Calculated properties

[r²SCAN] P_In near the HfO2/In-terminated InP(001) interface, 3.6 Å into the InP from interface 1, the upper cation-terminated (001) face of InP against HfO2, at a site bonded to 4 P (remark: one site in one model; includes a wider rearrangement of the stack; its depth differs with its charge; the same calculation in HSE06 missed its lab check): transition level above valence band of InP (+2/0) = 0.93 eV